Calculated properties

low-density amorphous InGaZnO4 (4.75 g/cm³), O atom (bonded to 1 In, 1 Ga and 1 Zn; 2.51 Å from the defect) at interstitial H (charge +1; as a hydroxyl; nearest metals Ga at 2.6 Å, In at 2.8 Å, Ga at 2.9 Å, Zn at 3.0 Å and Zn at 3.4 Å) by r²SCAN (remark: not checked against measurements; a learned potential made the glass; without the cell's charged background, about 0.2 eV higher per unit of positive charge; with the core hole its sign may differ) => initial-state O 1s core-level binding energy shift relative to the O average in the defect-free film 0.00 eV, initial-state chemical shift of the O 1s XPS binding energy from the same atom's defect-free value 0.09 eV